{"compound": "α-quartz GeO2", "space_group": "P3121", "system": "Pt migration by the interstitial mechanism, path: the lowest for long-range travel along one line, charge 0", "method": "r2SCAN", "remark": "a rival form or path lies close; not checked against measurements", "∂E_m/∂ε_biax in the (001) plane, tensile strain positive [meV/%]": -44, "smallest signed change in migration barrier per unit tensile strain over all orientations, uniaxial stress along [100] [meV/%]": -29, "largest (most positive) strain coefficient of the migration energy among orientations, under uniaxial tension along [100] [meV/%]": -4}
{"compound": "CaF2", "space_group": "Fm-3m", "system": "diffusion of calcium-site nickel via calcium vacancies, path: the lowest for long-range travel, charge -2", "method": "HSE06", "remark": "a rival form or path lies close; the supercell may bias an open shell's anisotropy; not checked against measurements", "minimum ∂E_m/∂ε_biax over orientations, (001) plane, tensile strain positive [meV/%]": -168, "highest slope of migration energy vs. tensile biaxial strain in the (001) plane among hop orientations [meV/%]": -12, "smallest signed change in migration barrier per unit tensile strain over all orientations, uniaxial stress along [110] [meV/%]": -81, "largest (most positive) strain coefficient of the migration energy among orientations, under uniaxial tension along [110] [meV/%]": 75}
{"compound": "monoclinic O2Zr", "space_group": "P21/c", "system": "migration of the manganese interstitial, path: the lowest for long-range travel along one line, charge +2", "method": "PBEsol", "remark": "a change of spin could lower the barrier; a rival form or path lies close; the supercell may bias an open shell's anisotropy; not checked against measurements", "∂E_m/∂ε_biax in the (001) plane, tensile strain positive [meV/%]": -45, "change in migration barrier per unit tensile strain, uniaxial stress along [100] [meV/%]": 19}